Simulation summary

## manganese iron tin nitride (Mn2FeSnN) [P4/mmm]
DFT (r2SCAN) results
real permittivity ε′ at 633 nm: 0.41
imaginary part of the dielectric constant at a wavelength of 633 nm: 19

## Ag2Sn [I4/mmm]
DFT (r2SCAN) results
real permittivity ε′ at 633 nm: -7.5
imaginary part of the dielectric constant at a wavelength of 633 nm: 17

## tin niobium sulfide (SnNbS2) [P-6m2]
DFT (r2SCAN) results
real permittivity ε′ at 633 nm: 2.9
imaginary part of the dielectric constant at a wavelength of 633 nm: 14

## lanthanum rhodium iridium phosphide (La2Rh3IrP4) [P-4m2]
DFT (r2SCAN) results
real permittivity ε′ at 633 nm: 2.9
imaginary part of the dielectric constant at a wavelength of 633 nm: 18

## La-Pt-Cu compound La4Pt3Cu [Pm]
DFT (r2SCAN) results
real permittivity ε′ at 633 nm: -0.54
imaginary part of the dielectric constant at a wavelength of 633 nm: 14

## In3Ga2Bi2 [C2/m]
r2SCAN+rVV10 results
real permittivity ε′ at 633 nm: -23
imaginary part of the dielectric constant at a wavelength of 633 nm: 32

## Zr2Cu2In [P4/mbm]
DFT (r2SCAN) results
real permittivity ε′ at 633 nm: 5.9
imaginary part of the dielectric constant at a wavelength of 633 nm: 25

## Ca-Pd-Al compound Ca3Pd3Al [Cmcm]
DFT (r2SCAN) results
real permittivity ε′ at 633 nm: -7.7
imaginary part of the dielectric constant at a wavelength of 633 nm: 6.3

## PdCu12Au3 [P4/mmm]
DFT (r2SCAN) results
real permittivity ε′ at 633 nm: -12
imaginary part of the dielectric constant at a wavelength of 633 nm: 11

## scandium ruthenium antimonide (Sc6Ru5Sb) [Immm]
DFT (r2SCAN) results
real permittivity ε′ at 633 nm: 1.3
imaginary part of the dielectric constant at a wavelength of 633 nm: 15

## Hf-Zr-Au compound HfZr2Au6 [C2/m]
DFT (r2SCAN) results
real permittivity ε′ at 633 nm: 6.3
imaginary part of the dielectric constant at a wavelength of 633 nm: 21

## VCr3Mn4 [Pmmm]
DFT (r2SCAN) results
real permittivity ε′ at 633 nm: 6.0
imaginary part of the dielectric constant at a wavelength of 633 nm: 15